hexagonal La2O3, Rh_La defect | r2SCAN with HSE06 band edges (remark: a further charge may be stable) | highest thermodynamically stable charge state 3 e
zinc blende InP (No. 216), P_In-P_In pair, charge -1, spin 1/2, about C1 symmetry, nucleus: P with 2 P at 2.23 to 2.24 Å, part of the defect and with the most spin | HSE (remark: this charge is never the stable one; the isotropic part lacks core polarization) | smallest-magnitude principal value of the ³¹P hyperfine tensor 441 MHz | ³¹P principal hyperfine coupling constant (intermediate in magnitude) 442 MHz | ³¹P A-tensor principal component of greatest magnitude 868 MHz
C (Fd-3m), Ru on C's site, charge +1, spin 1/2, about D2d symmetry, nucleus: C with 4 C at 1.52 to 1.56 Å, 2.57 Å from the atom with the most spin, mean of 4 alike | r2SCAN on HSE06 geometries (remark: not a gapped ground state in this method) | net spin within the atom's Voronoi cell 0.019 electrons
α-quartz SiO2(10-10) surface with 7.6 vicinal Si-OH groups per nm², etch step (*O)3Si(OH) + HCl(g) → (*O)2SiCl(OH) + *OH (HCl breaking the Si-O back bond), simulation box with 1.31 nm² in-plane area | r2SCAN+rVV10 (remark: this method missed its lab check on barriers) | activation barrier relative to the adsorbed reactants 2.11 eV | transition-state energy relative to the separated reactants 1.70 eV | reverse activation barrier 0.71 eV
SiF3-OSiH3 cluster model of SiO2 at the fourth transition state of its aqueous Si-O bond cleavage by F⁻, 1 further explicit water, etchant at 1 mol/L, associative path; at this point: Si-O breaks | B3LYP-D4/C-PCM | Si-O bond distance (bond to the leaving group) 2.508 Å | imaginary frequency magnitude 44 cm⁻¹
Ge(100)-(2×1) surface made up of H–Ge–Ge–OH dimers with all OH groups on one side of the row, band of the O-H stretch of weakly hydrogen-bonded OH bonded to Ge (2 modes per cell) at the reacting site after the step O-H* + SiMe3(NMe2) → O-SiMe3* + HNMe2, computational cell 1.3 nm² in area | rev-vdW-DF2 (remark: not checked against measurements; the product may have lower forms) | IR intensity per cell with the field normal to the surface 18 km/mol
single Cd atom on free-standing ML 1H-WS2 with a pair of nearest-neighbour vacant S columns | rev-vdW-DF2 on r2SCAN+rVV10 geometries (remark: the same calculation in r2SCAN+rVV10 missed its lab check) | E_b at the lowest-energy site, relative to the free atom (positive = bound) 0.17 eV | energy at the penetration transition state, referenced to the free atom 3.00 eV | energy at the most stable site relative to an adatom on the pristine sheet -0.01 eV | saddle-point energy for permeation through the sheet, relative to an adatom on the pristine sheet 3.17 eV
inward hopping of S at the Si termination of C54-TiSi2(111), axes a < b < c, 1.5 S atoms/nm², from its most stable site up to 2.15 Å deep to that 2.15 to 4.3 Å deep | rev-vdW-DF2 (remark: not checked against measurements; the clean surface is partly reconstructed; a host atom moved far off its site; metastable, as a structure with a displaced host atom lies lower; the saddle leads to a state with a displaced host atom; not the effective barrier, as the route passes a lower minimum that would trap the atom) | transition-state energy relative to the initial state, excluding zero-point energy 2.24 eV